At the HSE06 on r2SCAN+rVV10 geometries level, single-layer α-In2Se3-structured In2SeTe2 with atomic planes Te/In/Se/In/Te from the bottom up (initialized polar with the tetrahedrally coordinated metal underneath the octahedrally coordinated one, then relaxed) (remark: not checked against measurements) shows an out-of-plane polarization P_2D (positive upward) of -10.14 pC/m and an electrostatic potential difference (top vacuum minus bottom vacuum) of -1.145 V. According to HSE06 on r2SCAN+rVV10 geometries, CuYP2Se6 (monolayer, CuInP2S6-type) (upward dipole, relaxed starting from a polar structure) (remark: not checked against measurements; another form is lower than the polar one) has an out-of-plane polarization P_2D (positive upward) of 3.48 pC/m and an electrostatic potential difference (top vacuum minus bottom vacuum) of 0.393 V.